Simulation summary

[DFT (PBEsol)] hcp Al, substitutional Mn dopant (Mn_{Al}), sublattice concentration 1/48: density of states N(E) averaged over approximately E_F ± 0.4 eV = 0.422 states/eV per atom, DOS spin polarization near E_F = -3.94 %, net spin magnetic moment per cell = 2.399 μB, maximum local spin moment = 2.438 μB
[DFT (PBE)] NaLi5MnCl8 (space group Immm): bulk modulus B_0 = 26 GPa
[MS2] MgCuO2 (space group P21/m), In atom occupying a Cu lattice site (In_{Cu}) (site 2 of 2), sublattice concentration 1/8 (remark: doubtful: it includes the strain energy of another functional's geometry): substitution energy E_sub = -1.75 eV
[PBEsol+D3(BJ)] InGa4PSb4 (010) (space group Cm), film thickness 8.6 Å: computed E_g^dir = 0.755 eV
[DFT (PBE)] NbMoCN (space group P3m1), (11-20) surface, 4.4 Å film: average nearest-neighbor distance = 2.091 Å, slab thickness between the outermost nuclei = 2.827 Å, smallest interatomic separation = 2.033 Å
[DFT-LDA] Zn2SSe (space group P3m1), neutral Zn vacancy (V_{Zn}) (site 6 of 6), 36-site supercell (remark: doubtful): net spin magnetic moment per cell = 0.407 μB, maximum local spin moment = 0.077 μB
[DFT (PBE)] TaC, (110) film, about 9 Å thick, with Hf for the outermost Ta: E_vac − E_F = 3.37 eV
[rVV10] GeBi4Te7 (space group P-3m1), neutral Te vacancy (V_{Te}) (site 4 of 4), 36-atom supercell, referenced to the pure elements (remark: doubtful): E_f = 1.67 eV
[DFT (PBE)] Ga4P2AsSb (11-20) (space group R3m), film thickness 8.1 Å: electron affinity (EA) = 3.92 eV
[r2SCAN meta-GGA] zinc-blende SiGe (110), H-capped slab of thickness 9.9 Å: electron affinity (EA) = 3.35 eV
[DFT (PBEsol)] high-temperature tetragonal NbPO5, neutral Nb vacancy (V_{Nb}), 28-site supercell: net spin magnetic moment per cell = 5 μB, maximum local spin moment = 1.239 μB
[optB88-vdW] Hf2CN (space group P4/mmm): volume = 12.1 Å3/atom